At the r²SCAN level, the Y_{Ti} defect in anatase titanium(IV) oxide (charge state -1) (remark: such values missed their lab check, which had only other elements) shows a Ti 2p core-electron binding energy shift ΔCEBE referenced to defect-free bulk (initial-state model, mean of 4 atoms at a distance of 3.1 Å from the defect centre) of -0.24 eV and a Ti 2p core-electron binding energy shift ΔCEBE referenced to defect-free bulk (initial-state model, mean of 4 atoms at a distance of 3.8 Å from the defect centre) of -0.21 eV.